Task: estimate the HSE06 result for K3TeO3F3 in R3 ((0001) in-plane biaxial strain of -3%).
Answer: lattice constant a 6.103 Å, lattice constant c 15.95 Å, density 3.389 g/cm³, mean distance to the nearest neighbour 2.129 Å, shortest distance from F to its first shell of neighbours 2.011 Å and longest distance from F to its first shell of neighbours 2.011 Å

Q: What does r2SCAN give for Cd3Pb2SeTe4 in I4mm (pressure: 6 GPa)?
A: The lattice constant a is 4.277 Å, the lattice constant c is 29.64 Å, the density is 8.213 g/cm³, the mean distance to the nearest neighbour is 2.889 Å, the shortest distance from Te to its first shell of neighbours is 2.817 Å and the longest distance from Te to its first shell of neighbours is 3.128 Å.

Q: What does HSE06 give for CaIrO3-type Al2O3 in Cmcm (at 4.5 GPa)?
A: The lattice constant a is 2.636 Å, the lattice constant b is 8.787 Å, the lattice constant c is 6.881 Å, the density is 4.249 g/cm³, the mean distance to the nearest neighbour is 1.855 Å and the shortest distance from Al to its first shell of neighbours is 1.854 Å.
Experiment gives Al2O3 (α (corundum), R-3c) at ambient pressure a density of 3.96 g/cm³ (ceramic, 99.9% pure).

Task: estimate the r2SCAN result for SrCaZr2O6 in Pmn21.
Answer: lattice constant a 8.113 Å, lattice constant b 5.821 Å, lattice constant c 5.698 Å, density 5.013 g/cm³ and mean distance to the nearest neighbour 2.164 Å